DFT results

low-cristobalite SiO2(101) carrying 4.9 single (Q³) SiOH groups per 100 Å², reaction O-Zr(C5H5)(NMe2)2* + OH → O-Zr(C5H5)(NMe2)(NMeCH2)* + H2O (hydrogen abstraction by a radical; following O-H* + ZrCp(NMe2)3 → O-Zr(C5H5)(NMe2)2* + HNMe2; the grafted Zr is bonded to one O of the surface), A_cell = 1.63 nm²
functional: r²SCAN+rVV10
Δμ_z per cell (z outward, surface after the step minus surface before, any gaseous product removed): -0.03 e Å